Computed values

rocksalt barium oxide (space group #225), Ge replacing O, 1-in-27 replacement
functional: PBEsol+D3(BJ)
remark: doubtful: it includes the strain energy of another functional's geometry
substitution energy E<sub>sub</sub>: 8.0 eV

AuCu (space group R-3m), Ni substituting for Au, 1 in 16
functional: r²SCAN+rVV10
electronic density of states near the Fermi level (within about 0.4 eV): 0.318 states/eV per atom

trigonal Ni<sub>2</sub>AgIn<sub>2</sub> (space group #156)
functional: HSE06
remark: doubtful: it includes the strain energy of another functional's geometry
E<sub>form</sub>: -0.1 eV/atom

WPt3Cu2 (space group P4/mmm), (110) surface, 3.9 Å film
functional: LDA
calculated E<sub>g</sub>: 0.0 eV

Ti<sub>2</sub>ZnGe<sub>3</sub>, (110) slab, thickness ≈ 8 Å, indices referred to the ordered cell, Hf substituted for the outermost Ti
functional: r2SCAN
electronic density of states near the Fermi level (within about 0.2 eV): 0.421 states/eV per atom

monoclinic Sc<sub>7</sub>TaPt<sub>2</sub>Pd<sub>4</sub>Zn<sub>2</sub> (space group #8), two solute atoms near each other
functional: HSE06
electronic density of states near the Fermi level (within about 0.4 eV): 0.544 states/eV per atom

rhombohedral Hf<sub>2</sub>ZrCr<sub>2</sub>N<sub>5</sub> (space group #166), neutral vacancy on the Cr sublattice, 40-site supercell
functional: PBEsol
remark: doubtful
electronic density of states near the Fermi level (within about 0.4 eV): 0.337 states/eV per atom
DOS spin polarization near E<sub>F</sub>: 8.84 %
total spin moment m<sub>s</sub> of the cell: 12.51 Bohr magnetons
highest spin magnetic moment among all atomic sites: 2.135 Bohr magnetons

cubic Pd<sub>2</sub>AgSe<sub>4</sub> (space group #227), neutral Ag on the Pd site, 56-atom simulation cell, with respect to the elemental phases
functional: r2SCAN
defect formation enthalpy ΔH<sub>f</sub>: 1.1 eV

In (space group P63/m), (10-11) surface, 8.2 Å film
functional: HSE06
electronic density of states near the Fermi level (within about 0.2 eV): 0.327 states/eV per atom

Pb4SnSe2Te3 (space group Imm2)
functional: SOGGA
calculated minimum direct band gap: 0.245 eV

rhombohedral silver indium selenide (space group #166), vanadium replacing Ag, 1-in-7 replacement
functional: r2SCAN
unit-cell parameter a: 3.970 angstrom
unit-cell edge length c: 19.70 angstrom
avg. dopant–NN distance (6 neighbors): 2.725 angstrom
relative change in mean atomic volume: -0.684 %

Al2SiO5 (space group Pnnm), Cr substituting for Al (6-fold site), 1 in 8
functional: HLE17
total spin moment m<sub>s</sub> of the cell: 2.998 Bohr magnetons
highest spin magnetic moment among all atomic sites: 2.964 Bohr magnetons

Zr2NbRh (space group P4/mmm), (110) surface, 7.0 Å film
functional: HSE06
electronic density of states near the Fermi level (within about 0.2 eV): 1.176 states/eV per atom

orthorhombic V<sub>2</sub>Ru (space group #63), (001) slab, 6.3 Å thick
functional: PBEsol
electronic density of states near the Fermi level (within about 0.2 eV): 1.224 states/eV per atom

monoclinic Mg<sub>3</sub>Pb<sub>4</sub>S<sub>3</sub>Se<sub>4</sub> (space group #8), Sb replacing Se (site 4 of 4), 1-in-12 replacement
functional: N12
remark: doubtful: the moment doesn't fit the electron count, so bands are partly filled on this k-mesh
total spin moment m<sub>s</sub> of the cell: 0.555 Bohr magnetons
highest spin magnetic moment among all atomic sites: 0.073 Bohr magnetons

rhombohedral TiNbC (space group #160), (11-20) slab, 6.2 Å thick
functional: optPBE-vdW
vacuum work function: 3.6 eV